DFT results

PBE predicts that the (010) surface of Sc4InN5 (Immm) (9.1 Å film) has an E_vac − E_CBM of 3.15 eV. PET-OMAD-S (machine-learned potential) predicts that GeSi2Sn3 (I-4m2) has a ΔHf of 0.12 eV atom⁻¹.